Calculated properties

Crystal & Case & Method & Remark & ΔH of reaction at 298 K [kJ/mol] \\
\hline
gas-phase reaction Si(CH3)3(OCH3) + cyclo[OSiH2OSiH2OSiH2OSiH2] → Si(CH3)3(OSiH2OSiH2OSiH2OSiH2OCH3) & second reactant: a molecular model of a siloxane ring of four Si; surface modeled: silica & PW6B95-D3(BJ)//ωB97X-D3(BJ) & not checked against measurements & -32.1 \\